Computed values

| formula | symmetry | system | method | energy in PBE above the mixture of its competing phases [meV per atom] |
|---|---|---|---|---|
| CuLuSe2 | P21/c, #14 | compare: mixture | PBE against the same mixture | 54 |